When In$_2$Ga$_3$As$_2$Sb$_3$ (space group R3m) (biaxially strained by +0.8% in the (0001) plane) is calculated with r²SCAN, the out-of-plane strain normal to (0001) is -0.386 %.

We ran HSE06 on Mg$_5$Zr$_4$ (space group I4/mmm) and found that its mean atomic volume is 22.8 Å3/atom.

When HgBiAsSe (space group R3m) is calculated with PET-OMAD-S (machine-learned potential) (remark: without LO-TO splitting), the highest Γ-point phonon frequency is 202 cm^-1.

When ScGaAl2N4 (space group Pm) (Pm order with 62% unlike pairs) is calculated with SevenNet-l3i5 (machine-learned potential), the mean atomic volume is 11.8 Å3/atom.

We ran r2SCAN+D3(BJ) on Cu₂ZnTiS₄ (space group #82) (remark: doubtful) and found that its m$_h$* (harmonic average over directions) is 1.201 m_e.

When ordered TiP$_{0.5}$Sb$_{0.5}$ (space group P6$_3$/mmc) (-1% uniaxial deformation along [11$\bar{2}$0]) is calculated with GGA-PBEsol, the mean atomic volume is 17.4 Å3/atom.

When TiIr$_4$Al$_3$ (space group P4/mmm) is calculated with PET-OMat-S (machine-learned potential), the E$_f$ is -0.95 eV atom⁻¹.

We ran PET-MAD-S 1.6 (machine-learned potential) on RbAgC2 (space group P42/mmc) and found that its mean atomic volume is 26.6 Å3/atom.